DFT results

B4PN3 (Imm2) | G0W0+BSE | binding energy of the lowest direct exciton 0.344 eV | energy of the lowest bright exciton 3.221 eV | refractive index at 589 nm with excitons 2.478
trigonal barium silicide (P-3m1), under 4 GPa | DFT (PBEsol) | resistivity at 300 K 24.1 μΩ cm
AlSiP (P3m1), (0001) in-plane biaxial strain of -1.5% | QSGW | calculated band gap 1.68 eV
HgSnS<sub>2</sub> (P3m1) | DFT (r2SCAN) | lowest optical phonon at the zone centre (negative if imaginary) 14.13 cm⁻¹
Pb<sub>5</sub>SSe<sub>2</sub>Te<sub>2</sub> (I4mm) | hybrid DFT (HSE06) | formation energy -0.51 eV/atom
Ti3Co (Immm), +4.5% shear strain between [100] and [001] | CHGNet 0.3.0 (machine-learned potential) | lowest optical phonon at the zone centre (negative if imaginary) -54.45 cm⁻¹
zinc-blende indium mononitride | DFT (r2SCAN) | highest zone-centre vibration of the computed cell 573.9 cm⁻¹
Hf<sub>2</sub>GeAs<sub>3</sub> (P-4m2) | DFT (PBEsol) | density of states within about 0.2 eV of the Fermi level 0.319 states/eV per atom | Drude plasma energy (mean over directions) 4.119 eV | Drude plasma energy (in the basal plane) 4.760 eV | Drude plasma energy (along c) 2.359 eV | resistivity times mean free path, ρλ (mean over directions) 19.05 10⁻¹⁶ Ω m² | resistivity times mean free path, ρλ (in the basal plane) 15.24 10⁻¹⁶ Ω m²